DFT results

- (0001) surface of β-Si3N4 covered with NH2 (6.0 nm⁻²) and NH (6.0 nm⁻²), reaction N-H* + AlH3(NEtMe2) → N-AlH2(NEtMe2)* + H2 (first ligand exchange), 1.50 nm² cell: r²SCAN+rVV10 (remark: not checked against measurements) adsorption energy before reaction (negative if bound) -0.85 eV, reaction energy (from the separated reactants to the separated products) -1.12 eV, reaction energy (from the separated reactants to the separated products, at the best site found) -1.20 eV, reaction energy (from the separated reactants to the adsorbed products, before desorption) -0.88 eV